Simulation summary

When AgCuMg<sub>2</sub> (Fm-3m, no. 225) is calculated with DFT-r2SCAN, the volume is 16.7 Å³/atom.
We ran r2SCAN+rVV10 on C<sub>19</sub>H<sub>18</sub>O (C2, no. 5) and found that its electron DOS effective mass is 7.1 m₀, its N<sub>C</sub> (300 K) is 4.7e+20 per cm³, its energy difference between the first and second conduction bands is 0.81 eV, its effective hole mass is 6.0 m₀, its hole DOS effective mass is 7.5 m₀ and its N<sub>v</sub> at 300 K is 5.1e+20 per cm³.
When FeCa<sub>2</sub>O<sub>4</sub> (I4/mmm, no. 139) is calculated with r2SCAN+U, the net spin moment is 0.57 Bohr magnetons per atom.
We ran r2SCAN+rVV10 on C<sub>16</sub>H<sub>20</sub>S<sub>2</sub> (C222<sub>1</sub>, no. 20) and found that its hole effective mass along [010] is 5.9 m₀, its effective mass of holes in the a direction is 8.0 m₀ and its c-axis hole effective mass is 37 m₀.
When LiCs<sub>2</sub>F<sub>3</sub> (C2/m, no. 12) is calculated with DFT-r2SCAN, the cesium 5p occupation number per atom is 5.9, the Cs 5p-band center vs. VBM (occupied states) is -5.18 eV, the fluorine 2p occupation number per atom is 5.9 and the F 2p-band center vs. VBM (occupied states) is -0.59 eV.
When IrScBi<sub>2</sub>O<sub>8</sub> (Cmmm, no. 65) is calculated with DFT-r2SCAN, the bismuth 6s density of states at the Fermi energy per eV per bismuth atom is 0.25, the bismuth 6p density of states at the Fermi energy per eV per bismuth atom is 0.024, the scandium 3d density of states at the Fermi energy per eV per scandium atom is 0.065, the iridium 5d density of states at the Fermi energy per eV per iridium atom is 0.63 and the oxygen 2p density of states at the Fermi energy per eV per oxygen atom is 0.21.
When Al<sub>5</sub>La<sub>4</sub>Br<sub>2</sub> (Cmmm, no. 65) is calculated with DFT-r2SCAN, the mean interband ε″ (800–2500 nm) is 23.
When Fe<sub>5</sub>Ge<sub>3</sub>O<sub>12</sub> (Fdd2, no. 43) is calculated with r2SCAN+U, the electron mass parallel to the b-axis is 3.8 m₀ and the m<sub>e</sub>* along a is 4.2 m₀.
When SnCd<sub>2</sub>S<sub>4</sub> (I-4, no. 82) is calculated with DFT-HSE06, the computed band gap is 2.40 eV.
We ran DFT-r2SCAN on Zr3CoBi (P21/m) (remark: metallic, and in good metals electrons carry most of the heat) and found that its K/μ is 2.33, its v<sub>l</sub> is 4.36 km s⁻¹, its sound velocity v<sub>T</sub> (shear mode) is 2.28 km s⁻¹, its average sound velocity is 2.55 km s⁻¹, its characteristic Debye temperature Θ is 274 K and its minimum lattice contribution to the thermal conductivity is 0.65 W/(m K).
We ran DFT-r2SCAN on Sn<sub>5</sub>Fe<sub>3</sub>La<sub>2</sub> (C2/m, no. 12) and found that its lanthanum 5d density of states at the Fermi energy per eV per lanthanum atom is 0.40, its lanthanum 4f density of states at the Fermi energy per eV per lanthanum atom is 0.081, its iron 3d density of states at the Fermi energy per eV per iron atom is 0.67, its tin 5s density of states at the Fermi energy per eV per tin atom is 0.029 and its tin 5p density of states at the Fermi energy per eV per tin atom is 0.17.
We ran DFT-r2SCAN on PtCr<sub>3</sub>B<sub>3</sub> (Cmcm, no. 63) and found that its shear modulus G is 132 GPa, its modulus of elasticity in tension is 317 GPa, its ν is 0.20, its density is 8.90 g/cm³, its inverse volume compressibility is 175 GPa and its Ranganathan–Ostoja-Starzewski anisotropy index is 0.58.